{"formula": "ordered WS0.5SeTe0.5", "sg": "P3m1", "case": "17% unlike-species pairs, P3m1 ordering", "xc": "DFT (LDA)", "remark": "doubtful: it includes the strain energy of another functional's geometry", "energy per atom referenced to the P3m1-ordered phase with 22% unlike pairs [meV atom⁻¹]": -2.116}